Computed values

When KMg₂Cd₂Bi₃ (R3̄m) is calculated with PBEsol, the lowest zone-center optical phonon frequency (negative if imaginary) is 25.28 cm-1. We ran SOGGA on TiTaNbC₃ (P4mm) and found that its cell volume per atom is 11 A^3/atom. We ran rVV10 on TaV₅Rh₂ (P4̄m2) and found that its theoretical band-gap energy is 0.0 eV. We ran PET-OMAD-S (machine-learned potential) on ordered In₀.₈Ga₀.₂Sb (Imm2) (+2.4% biaxial strain in the (001) plane, other dimensions held) and found that its lowest zone-center optical phonon frequency (negative if imaginary) is 36.52 cm-1. We ran PBEsol on TiGeO₄ (I4̄m2) (-1.2% biaxial strain in the (001) plane) and found that its lowest zone-center optical phonon frequency (negative if imaginary) is 193.6 cm-1, its lattice thermal conductivity at 300 K, averaged over x, y and z is 19.73 W/mK and its c-axis lattice thermal conductivity at 300 K is 13.34 W/mK. When TiNbCu3Al3 (P4mm) is calculated with PET-OMAD-S (machine-learned potential), the cell volume per atom is 14 A^3/atom. When CdZn3Se2Te2 (R3m) (+1.5% uniaxial strain along [11-20]) is calculated with Stillinger-Weber (force field), the cell volume per atom is 27 A^3/atom. We ran r2SCAN on Ba3S2Te (P-3m1) and found that its hole effective mass (harmonic mean over directions) is 0.684 m₀. When ZrNb2Te6 (P-31m) is calculated with rVV10 (remark: without LO-TO splitting), the highest-frequency Γ mode without LO–TO splitting is 228 cm-1. We ran rMS-RPBEl on Ag₂GaAlSe₄ (I4̄2m) and found that its cell volume per atom is 25 A^3/atom. When Be₂Sn₂P₃As (C2) is calculated with PBEsol, the ΔHf is -0.2 eV/atom. When NbVFe (Imma) (+2.4% biaxial strain in the (010) plane, other dimensions held) is calculated with r2SCAN (remark: doubtful), the net magnetic moment μ is 0.5 Bohr magnetons per atom. When Ru₅Al (P6̄m2) is calculated with r2SCAN, the ρ_calc is 10.87 g/cm3, the ⟨dNN⟩ is 2.621 Å, the cell length a is 2.732 Å, the unit-cell edge length c is 12.59 Å and the ⟨d⟩ from the Al site to its 12 NNs is 2.671 Å. When Zr₂Si₃C₅ (I4̄m2) is calculated with r2SCAN, the cell volume per atom is 13 A^3/atom. When CaAg2SiSe3S (P1) is calculated with r2SCAN (remark: doubtful: the cell and its end members may not have kept one structure), the mixing enthalpy with respect to I222 CaAg₂SiSe₄ and I222 CaAg₂SiS₄ is 0.084 meV/atom. We ran HSE06 on SrLi₂SiTe₄ (I4̄2m) (+2.4% biaxial strain in the (001) plane, other dimensions held) and found that its theoretical band-gap energy is 1.4 eV. When TaIrRuAl (R3m) is calculated with MACE-MPA-0 (machine-learned potential), the Poisson's ratio (Voigt–Reuss–Hill average) is 0.407. We ran vdW-DF2 on V4Se3S5 (Cm) and found that its largest on-site spin moment is 1.272 μ_B and its mixing enthalpy with respect to R3̄m VSe₂ and R3̄m VS₂ is -8.519 meV/atom. We ran r2SCAN+D3(BJ) on Mg₃Te₂Se (Immm) and found that its ΔHf is -1.1 eV/atom. When B₄NAs₂Bi (I4̄) is calculated with r2SCAN, the theoretical Eg (direct) is 0.692 eV. When Ga₇P₄Sb₃ (R3m) is calculated with PET-OMAD-S (machine-learned potential), the cell volume per atom is 23 A^3/atom. When AgZn2 (P-3m1) is calculated with AM05, the ΔHf is 0.0 eV/atom. When Ti₂BTe (R3̄m) is calculated with PBEsol, the cell volume per atom is 16 A^3/atom. We ran HSE06 on Ta₂MoSi₂ (P4/mbm) and found that its ΔHf is -0.6 eV/atom.